Calculated properties

TaSi2 [P6222], dissolved Ga, rich limits set by the pure elements or spontaneous vacancies, ignoring other compounds by r2SCAN meta-GGA (remark: this method missed its lab check) => Q (V_Si mechanism, equilibrium, Ta-rich, from the most stable site) 2.03 eV, activation energy for Si-vacancy-mediated diffusion at equilibrium under Si-rich conditions, referenced to the most stable site 2.72 eV
zirconium disilicide (ZrSi₂) [Cmcm, orthorhombic], Sb dissolved, rich limits from the elemental reference phases or the onset of spontaneous vacancy formation, neglecting secondary compound phases by optB86b-vdW on r2SCAN geometries (remark: the same calculation in r2SCAN missed its lab check) => Q (V_Si mechanism, equilibrium, Zr-rich, from the most stable site) 0.68 eV, activation energy for Si-vacancy-mediated diffusion at equilibrium under Si-rich conditions, referenced to the most stable site 1.69 eV
NbSi2 [P6222], dissolved Co, rich limits set by the pure elements or spontaneous vacancies, ignoring other compounds by optB86b-vdW on r2SCAN geometries (remark: the same calculation in r2SCAN missed its lab check) => Q (V_Si mechanism, equilibrium, Nb-rich, from the most stable site) 2.13 eV, activation energy for Si-vacancy-mediated diffusion at equilibrium under Si-rich conditions, referenced to the most stable site 3.86 eV
rhodium monosilicide (RhSi) [Pnma, orthorhombic], Au dissolved, rich limits from the elemental reference phases or the onset of spontaneous vacancy formation, neglecting secondary compound phases by optB86b-vdW on r2SCAN geometries (remark: the same calculation in r2SCAN missed its lab check) => Q (V_Si mechanism, equilibrium, Rh-rich, from the most stable site) 1.79 eV, activation energy for Si-vacancy-mediated diffusion at equilibrium under Si-rich conditions, referenced to the most stable site 6.44 eV
RuSi [Pm-3m], dissolved Sb, rich limits set by the pure elements or spontaneous vacancies, ignoring other compounds by PBEsol on r2SCAN geometries (remark: the same calculation in r2SCAN missed its lab check) => Q (V_Si mechanism, equilibrium, Ru-rich, from the most stable site) 2.25 eV, activation energy for Si-vacancy-mediated diffusion at equilibrium under Si-rich conditions, referenced to the most stable site 3.17 eV